Computed values

r2SCAN run on AlY₃ (No. 221) finished: elastic shear modulus = 32 GPa, elastic modulus = 80 GPa
r2SCAN run on Sn₃Tl₂Au (No. 164) finished: elastic shear modulus = 7 GPa, elastic modulus = 20 GPa